Simulation summary

formula & space group & case & functional & remark & surface energy [J/m²] \\
\hline
Hf2Se3 & P21/m & (010) surface, 3.7 Å film & HSE06 & doubtful: it includes the strain energy of another functional's geometry & 0.56 \\
(110)-oriented Ti6C3N2 surface & C2/m & 8.7 Å film & HSE06 & doubtful: it includes the strain energy of another functional's geometry & 2.96 \\
BaPtZn & P63/mmc & (11-20) surface, 4.4 Å film & r2SCAN & - & 0.64 \\
(110)-oriented GaTaO4 surface & C2/m & 10.8 Å film & PBEsol & - & 0.81 \\
(111)-oriented CoCu2 surface & Fm-3m & 6.3 Å film & MACE-MPA-0 (machine-learned potential) & - & 0.82 \\
(100)-oriented Zr6PdIn surface & I4/mmm & 4.4 Å film & WC & doubtful: it includes the strain energy of another functional's geometry & 1.67 \\
(110)-oriented SrSc4Ni5 surface & P4/mmm & 4.5 Å film & HSE12 & doubtful: it includes the strain energy of another functional's geometry & 1.03 \\
(100)-oriented TaPd2 surface & Immm & 5.7 Å film & HSE06 & doubtful: it includes the strain energy of another functional's geometry & 2.34 \\
Pt2CuZn & I4/mmm & (100) surface, 7.9 Å film & PET-MAD-S 1.6 (machine-learned potential) & - & 1.88 \\
VCr2Mn & F-43m & (110) surface, 8.0 Å film & SevenNet-l3i5 (machine-learned potential) & - & 3.07 \\
(100)-oriented CaZn2GaAl surface & I-4m2 & 4.1 Å film & r²SCAN+SOC & doubtful: it includes the strain energy of another functional's geometry & 1.06 \\
(110)-oriented Hf2Mo2C3 surface & C2/m & 9.0 Å film & HSE12s & doubtful: it includes the strain energy of another functional's geometry & 2.98 \\
(010)-oriented Ta10Nb3 surface & P-1 & 5.4 Å film & r2SCAN & - & 2.98 \\
(110)-oriented VMo surface & Fd-3m & 17.2 Å film & LDA & doubtful: it includes the strain energy of another functional's geometry & 3.11 \\
(100)-oriented Zr2RuGe2 surface & P4/mbm & 6.4 Å film & r²SCAN+D3(BJ) & - & 2.32 \\
(010)-oriented MgCd3Te4 surface & Cm & 9.2 Å film & r²SCAN+D3(BJ)-ATM & doubtful: it includes the strain energy of another functional's geometry & 0.34 \\